When Sn on Si's site in β-Si3N4 (P63/m) (charge -1, spin 1/2, about Cs symmetry, nucleus: N with 2 Si at 1.68 Å and 1 Sn at 2.03 Å, 2.03 Å from the atom with the most spin) is calculated with r2SCAN on HSE06 geometries (remark: this charge is never the stable one), the ¹⁴N quadrupole coupling constant e²qQ/h is -1.75 MHz and the site spin magnetisation (Voronoi-cell integration) is 0.166 electrons.